First-principles data

| Formula | Symmetry | Case | Theory | Remark | Work function φ [eV] |
|---|---|---|---|---|---|
| Mg3Y3PtPd2 (10-10) | P-62m | 19.0 Å film | WC | - | 2.56 |
| Ni2AuCu8 | C2/m | (001) surface, 16.5 Å film | DFT (r2SCAN) | - | 4.41 |
| WNi2 (110) | Immm | 8.5 Å film | HISS | - | 5.10 |
| NbCo3Al2 | P4/mmm | (101) surface, 10.6 Å film | DFT (r2SCAN) | - | 4.09 |
| Ti5Se4 | I4/m | (001) surface, 5.1 Å film | BEEF-vdW | - | 3.91 |
| Mn2Zr2CGe2 (100) | I4/mmm | 7.6 Å film | HSE03 | - | 3.97 |
| HfGe | - | (001) thin film, about 10 Å thick, with Pb for the outermost Ge | DFT-PBEsol | - | 4.03 |
| SrNi2In2 | - | (001) film, about 10 Å thick (on the ordered crystal's own axes), with Al for the outermost In | mBEEF | - | 4.24 |
| V8Sn | - | (101) film, about 12 Å thick ({310} on the underlying cubic axes), with Ge for the outermost Sn | DFT-PBEsol | - | 3.71 |
| Hf2PtSe3Te3 | - | Se-site Br (BrSe) (site 2 of 3) in a sheet, 1 in 9 | DFT (r2SCAN) | doubtful | 5.32 |
| Ti3AuAl2 (110) | P4/mmm | 6.0 Å film | hybrid DFT (HSE06) | - | 4.20 |
| Ti5Te (100) | Cmmm | 8.1 Å film | MVS | - | 3.85 |
| CoPdNi3 (11-20) | R3m | 7.6 Å film | DFT-PBEsol | - | 4.64 |
| La6GaSb2 (10-10) | P-62m | 7.4 Å film | DFT-PBEsol | - | 2.83 |
| V8Ru (101) | I4/mmm | 5.6 Å film | DFT-PBEsol | - | 3.92 |
| Au5Sn4 | I4/m | (001) surface, 8.1 Å film | DFT-PBEsol | - | 4.51 |
| MgTiZn2 (110) | Fm-3m | 4.5 Å film | hybrid DFT (HSE06) | - | 3.79 |
| ZrRh3Ge2 (10-10) | P6_3/mmc | 7.3 Å film | DFT (r2SCAN) | - | 4.69 |
| Sr2PdCuAs4 (110) | Amm2 | 7.9 Å film | vdW-DF3-opt1 | - | 3.91 |
| CuInSn (100) | P4/nmm | 11.2 Å film | N12 | - | 3.92 |
| Mg4PdZn2 | - | (0001) thin film, about 7 Å thick (on the ordered crystal's own axes) | hybrid DFT (HSE06) | doubtful | 3.39 |
| La3Zn2Sn2 | Immm | (100) surface, 8.9 Å film | DFT (r2SCAN) | - | 3.25 |
| SrCaAu2Sn2 | P-3m1 | (11-20) surface, 7.2 Å film | hybrid DFT (HSE06) | - | 3.81 |
| Hf2NiC (001) | Cmcm | 10.1 Å film | DFT (r2SCAN) | - | 3.70 |